Computed values

compound & symmetry & system & method & remark & cell volume per atom [Å^3/atom] \\
\hline
Ta8AlP3 & P422 & - & GAM & - & 15.1 \\
pseudocubic CdIn$_2$Se$_4$ & - & - & PBEsol & - & 28.3 \\
hexagonal AgC$_2$Li & P$\bar{6}$m2, No. 187 & - & PBEsol+D3(BJ) & - & 15.3 \\
orthorhombic Co$_2$Ta$_3$V & Fmm2, No. 42 & - & PBEsol & - & 14.4 \\
orthorhombic Ag$_{10}$Au$_2$BiIn$_3$ & Pmmm, No. 47 & - & PBEsol & - & 18.2 \\
trigonal Fr$_3$HI$_2$ & P$\bar{3}$m1, No. 164 & - & HSEsol & - & 49.9 \\
Ag2CdSiSe2Te2 & Fmm2 & -1% biaxial strain in the (001) plane & HSE06 & - & 28.5 \\
rhombohedral AgCu$_5$Ni & R3m, No. 160 & +2% biaxial strain in the (0001) plane & HSE06 & - & 12.9 \\
cubic FeHfRhTl & F$\bar{4}$3m, No. 216 & - & r2SCAN-L & - & 16.3 \\
hexagonal SnTi & P6$_3$/mmc, No. 194 & - & PET-OMAD-S (machine-learned potential) & - & 26.2 \\
hexagonal GePdU & P$\bar{6}$2m, No. 189 & - & PBEsol & - & 18.8 \\
tetragonal As$_2$LaNi & P4/nmm, No. 129 & - & r2SCAN & - & 20.5 \\
InGa6N4As3 & R3m & +0.5% biaxial strain in the (0001) plane & PBEsol & - & 16.5 \\
triclinic CdHg$_4$MgS$_2$Se$_4$ & P1, No. 1 & - & r2SCAN & - & 27.6 \\
orthorhombic Co$_2$FeMnNi & Fmm2, No. 42 & -1.2% biaxial strain in the (001) plane & SevenNet-0 (machine-learned potential) & doubtful: it relaxed to a cell whose proportions differ from the given one's by over 8% & 10.6 \\
tetragonal CCoLa$_2$Pt & P4/mmm, No. 123 & - & MACE-MPA-0 (machine-learned potential) & - & 20.1 \\